{"formula": "Si substituting for Mo at the Σ5 (310)[001] symmetric tilt grain boundary in bcc Mo", "case": "GB doped with 1 Si per 0.31 nm², tension along z (GB normal) at 0 K, εxx = εyy = 0, 52-site bicrystal, min. width 5.2 Å, inter-GB distance 13 Å, εzz referred to the undoped bicrystal length, σzz > 0 for tension", "xc": "r2SCAN", "normal component of stress at 0% extension [GPa]": 3.7, "normal component of stress at 3% extension [GPa]": 13.6, "normal component of stress at 6% extension [GPa]": 21.6, "normal component of stress at 9% extension [GPa]": 27.7, "normal component of stress at 10.5% extension [GPa]": 29.5, "normal component of stress at 11.25% extension [GPa]": 29.6}